Simulation summary

Task: estimate the r²SCAN result for KVS2 (potassium vanadium sulfide) (space group #166).
Answer: density ρ 3.07 g/cm³, energy above the lowest-energy combination of other phases 48 meV per atom and energy of cohesion 4.18 eV atom⁻¹